* Nb6FeCu [I4/mmm, #139]: r²SCAN average Bader volume of Nb 16.8 Å3, average Bader volume of Fe 15.7 Å3, average Bader volume of Cu 15.5 Å3
* BaIrBi2 [Cmcm]: r²SCAN+rVV10 average Bader volume of Ba 28.4 Å3, average Bader volume of Ir 26.5 Å3, average Bader volume of Bi 32.0 Å3
* Ba2RhZn [P63/mmc, #194]: r²SCAN+rVV10 average Bader volume of Ba 42.4 Å3, average Bader volume of Rh 30.4 Å3, average Bader volume of Zn 20.6 Å3
* V6WRh [Cmmm, #65]: r²SCAN average Bader volume of V 11.5 Å3, average Bader volume of W 19.5 Å3, average Bader volume of Rh 19.7 Å3
* KCuSnTe3 [P21/m]: r²SCAN+rVV10 average Bader volume of K 22.4 Å3, average Bader volume of Cu 15.1 Å3, average Bader volume of Sn 20.7 Å3, average Bader volume of Te 42.7 Å3
* AuInO2 [P63/mmc, #194]: r²SCAN average Bader volume of Au 22.7 Å3, average Bader volume of In 11.8 Å3, average Bader volume of O 12.2 Å3
* BiSnSe [Cm]: r²SCAN+rVV10 average Bader volume of Bi 33.6 Å3, average Bader volume of Sn 26.2 Å3, average Bader volume of Se 30.9 Å3
* Y3PtAl5 [P-62m]: r²SCAN average Bader volume of Y 16.4 Å3, average Bader volume of Pt 35.7 Å3, average Bader volume of Al 20.0 Å3
* Cr2Se2BrCl [Pmm2]: r²SCAN+rVV10 average Bader volume of Cr 10.3 Å3, average Bader volume of Se 26.4 Å3, average Bader volume of Br 33.1 Å3, average Bader volume of Cl 28.4 Å3
* Li6MnFe(CO3)2(PO4)2 [Pm, #6]: r²SCAN+U average Bader volume of Li 3.4 Å3, average Bader volume of Mn 10.2 Å3, average Bader volume of Fe 10.0 Å3, average Bader volume of C 3.4 Å3, average Bader volume of P 2.8 Å3, average Bader volume of O 15.4 Å3
* Zr2FeAs [P21/m]: r²SCAN average Bader volume of Zr 15.4 Å3, average Bader volume of Fe 19.0 Å3, average Bader volume of As 22.8 Å3
* Ba2ScCl7 [P21]: r²SCAN+rVV10 average Bader volume of Ba 26.6 Å3, average Bader volume of Sc 9.5 Å3, average Bader volume of Cl 30.3 Å3